Ge5Sb3 in Pm-3m was studied in HSEsol, where its bulk modulus equals 75 GPa.
Within HSE06, InAlHf$_2$Sc$_4$C$_2$ in I4/mmm is found to have a bulk modulus of 123 GPa.
Al$_2$GaInSb$_4$ in C2/m was studied in MACE-MPA-0 (machine-learned potential), where its bulk modulus equals 46 GPa.
Within PBEsol, Al$_3$GaSbAs$_3$ in P3m1 is found to have a bulk modulus of 65 GPa.